* Ni₂LaAsN [#63]: DFT-r2SCAN net magnetic moment μ 0.00 μ_B/atom
* Ni₅YGe₃ [#63]: DFT-r2SCAN net magnetic moment μ 0.00 μ_B/atom